Calculated properties

[GGA-PBE] TaNbO4 (space group Cmmm, orthorhombic): density of states within about 0.2 eV of the Fermi level = 0.504 states/eV per atom
[LDA] WHfO4 (space group Cmmm, orthorhombic), -2.4% equibiaxial strain in (001): density of states within about 0.2 eV of the Fermi level = 0.762 states/eV per atom
[r²SCAN] Na3Bi2 (space group C2/c), +2.4% uniaxial strain along [100], other dimensions held (remark: doubtful): density of states within about 0.2 eV of the Fermi level = 0.295 states/eV per atom
[MS2] Janus PtSSe, +2.4% equibiaxial strain in (0001) (remark: doubtful): density of states within about 0.2 eV of the Fermi level = 0.116 states/eV per atom
[LDA] antifluorite Mg2Sn (space group Fm-3m) (remark: doubtful): density of states within about 0.2 eV of the Fermi level = 0.073 states/eV per atom
[PBE+D3(BJ)] CuPt-ordered InGaSb2 (space group R3m, rhombohedral): density of states within about 0.2 eV of the Fermi level = 0.019 states/eV per atom
[LAK] PdCuSnBi (space group P3m1, trigonal): density of states within about 0.2 eV of the Fermi level = 0.355 states/eV per atom, mean Fermi velocity = 9.953 10⁵ m/s
[GGA-PBE] WMoGeSi3 (space group Amm2), -1.5% uniaxial strain along [010] (remark: doubtful): density of states within about 0.2 eV of the Fermi level = 0.117 states/eV per atom